Calculated properties

Crystal & Space group & Functional & Remark & Mixing enthalpy with respect to P4/nmm Na2H4BO4Cl and P4/nmm Na2H4InO4Cl [meV per atom] \\
\hline
Na4H8InBO8Cl2 & P-4m2 & PBE0 & doubtful: it includes the strain energy of another functional's geometry & 1.012 \\